compound, space group, case, method, 50% quantile of the κL-weighted phonon frequency distribution [cm^-1], 90% quantile of the κL-weighted phonon frequency distribution [cm^-1]
Y6Ca2BaO12, "P-6, hexagonal", at 600 K, DFT (r2SCAN), 72, 221
erbium stannate, "Fd-3m, cubic", at 300 K, DFT (r2SCAN), 48, 239
SnCaN2, "R-3m, rhombohedral", at 300 K, DFT (r2SCAN), 109, 246
RuAgTeO6, "P-31c, trigonal", at 300 K, DFT (r2SCAN), 62, 252
SnZrMnO6, "P4_2nm, tetragonal", at 300 K, r²SCAN+U, 84, 210
SrMoN3, P1, at 600 K, DFT (r2SCAN), 62, 184
AlInF6, "R-3, rhombohedral", at 600 K, DFT (r2SCAN), 53, 236
Cr3B7O13I, "F-43c, cubic", at 300 K, r²SCAN+U, 73, 253
Fe4NiMgO8, "C2/m, monoclinic", at 300 K, r²SCAN+U, 77, 181
CoMg3Cl8, "R-3m, rhombohedral", at 300 K, r²SCAN+U+rVV10, 57, 143
calcium aluminum pentahydride, "P2_1/c, monoclinic", at 300 K, DFT (r2SCAN), 82, 154
IrRhMg2O8, "Cmmm, orthorhombic", at 600 K, DFT (r2SCAN), 92, 221
O1-nickel dioxide, "P-3m1, trigonal", at 300 K, r²SCAN+U+rVV10, 170, 321
tin(IV) iodate, "P-1, triclinic", at 300 K, r²SCAN+rVV10, 44, 254
silver indium tungstate, "C2/c, monoclinic", at 300 K, DFT (r2SCAN), 50, 237
BeZnS2, "R3m, rhombohedral", at 300 K, DFT (r2SCAN), 68, 199